First-principles data

Within r2SCAN, Cd5Zn2S6Se (R3m) (-2% uniaxial strain along [0001]) is found to have a computed smallest direct gap of 1.640 eV.
Ga₄NSb₃ (P3m1) was studied in r²SCAN+D3(BJ), where its density of states within about 0.2 eV of the Fermi level equals 0.163 states/eV per atom.
Ir₂InB (Cmcm) was studied in PET-OMat-S (machine-learned potential), where its formation energy equals -0.2 eV/atom.
Within PET-MAD-S 1.6 (machine-learned potential), ZrTaNbWS₈ (Cm) (remark: doubtful: it includes the strain energy of another functional's geometry) is found to have a formation energy of -1.2 eV/atom.
hcp Cd was studied in optB88-vdW (remark: doubtful: it relaxed to a cell whose proportions differ from the given one's by over 8%), where its density of states within about 0.2 eV of the Fermi level equals 0.330 states/eV per atom and its mean Fermi velocity equals 11.74 10⁵ m/s.
Ta₂CoAl₃ (P6₃/mmc) was studied in HSE06, where its computed band gap equals 0.0 eV.
Within WC, BaIn₂ (P6/mmm) is found to have a formation energy of -0.5 eV/atom.
PtCu₂Al₃ (P3̄m1) was studied in LDA+SOC, where its density of states within about 0.2 eV of the Fermi level equals 0.245 states/eV per atom.
Zr₃Rh₂PdAlIn₂ (Amm2) (+1% equibiaxial strain in (001)) was studied in HSE06, where its density of states within about 0.2 eV of the Fermi level equals 0.400 states/eV per atom, its energy relative to the unstrained cell equals 2.282 meV/atom and its mean in-plane stress, positive in tension equals 1.997 GPa.
YLu2NbO7 (Cmcm) was studied in r2SCAN (remark: doubtful), where its mean electron effective mass equals 2.14 m_e.
Within MS0, Mn₃Se₄ (P6₃/m) (spins antiparallel between neighbouring (0001) planes) is found to have a computed band gap of 0.0 eV.
Ti₂NbWC₃ (Cm) (-1.2% equibiaxial strain in (001)) was studied in r2SCAN, where its computed band gap equals 0.0 eV.
MnAl₃ (P4₂/mnm) (+1.6% equibiaxial strain in (001)) was studied in r2SCAN, where its net magnetic moment equals 0.2 μB/atom.
Within PBEsol, In3Al2P3As2 (R3m) is found to have a formation energy of -0.3 eV/atom.
Within HSE06, Fe2InSi (P4/mmm) (spins alternating (110) planes) (remark: doubtful: it includes the strain energy of another functional's geometry) is found to have an energy relative to the ferromagnetic start of 23.18 meV per Fe atom.
InSe2 (P-3m1) was studied in MACE-MPA-0 (machine-learned potential), where its volume equals 26 Å³/atom.
Within rVV10, C₈H₁₂P₄ (P1̄) (at a pressure of 3 GPa) is found to have a lattice constant a of 5.261 Å, a lattice constant b of 6.208 Å, a lattice constant c of 7.815 Å, a density of 1.566 g/cm³, a mean distance to the nearest neighbour of 1.261 Å and a shortest distance from C to its first shell of neighbours of 1.093 Å.
Sc₂MnAg (P4/mmm) was studied in SevenNet-0 (machine-learned potential), where its elastic constant C44 equals 23.20 GPa, its Poisson's ratio (Hill average) equals 0.324, its longitudinal speed of sound in a polycrystal equals 3.862 km/s, its transverse speed of sound in a polycrystal equals 1.972 km/s and its elastic Debye temperature equals 246.8 K.
C10H6S2 (P-1) was studied in r²SCANh, where its computed smallest direct gap equals 3.349 eV.
Au₃Ni₄Si (P4/mmm) (at a pressure of 9 GPa) was studied in r2SCAN, where its lattice constant a equals 2.770 Å, its lattice constant c equals 13.13 Å, its density equals 14.07 g/cm³, its mean distance to the nearest neighbour equals 2.505 Å and its mean distance from the Ni site to its first shell of neighbours equals 2.627 Å.
Within SCAN+rVV10, Ni₆PtGe₄ (P3m1) (under +3% shear between [112̄0] and [0001]) is found to have a computed band gap of 0.0 eV.
Within TM, In (I4/mmm) (+3% uniaxial strain along [001]) is found to have a reflectance at 589 nm of 91.21 %, a refractive index at 589 nm of 0.937, an extinction coefficient at 589 nm of 6.233, a refractive index at 193 nm of 0.090 and an extinction coefficient at 193 nm of 1.790. Experiment gives unstrained In (I4/mmm) a refractive index of 1.76 (at 1000 nm).
Within HSE06, Na2InNiF8 (P2/m) (on the lattice of Ag2InNiF8) is found to have a computed band gap of 3.2 eV.
Within HSE06, TiNbPt₁₄ (P1̄) is found to have a volume of 15 Å³/atom.
CeSF (P4/nmm) (+0.75% biaxial strain in the (001) plane) was studied in PBEsol, where its spin polarisation near the Fermi level equals 95.86 %, its largest spin moment on one atom equals 0.873 μB, its energy relative to the unstrained cell equals 0.982 meV/atom and its mean in-plane stress, positive in tension equals 1.186 GPa.
Within r²SCAN+D3(BJ), C₃₀H₁₂S₄ (P1̄) is found to have a formation energy of 0.0 eV/atom.
CuGaTe2 (Pm) was studied in r²SCAN+D3(BJ), where its volume equals 26 Å³/atom.
Within TM, In₄As (P3̄m1) is found to have a volume of 24 Å³/atom.
MgTiPd₄ (Cmmm) (lattice parameters set to MgTiAu₄ values) was studied in LDA, where its density of states within about 0.2 eV of the Fermi level equals 0.716 states/eV per atom.
Within PBEsol, Zr₂CoRh (Cmmm) is found to have a volume of 16 Å³/atom.
HfTiS₃Se (Pm) (+1.5% equibiaxial strain in (100)) was studied in HSE12, where its computed band gap equals 1.2 eV.
La₃Au₂ (I4/mmm) was studied in AM05, where its computed band gap equals 0.0 eV.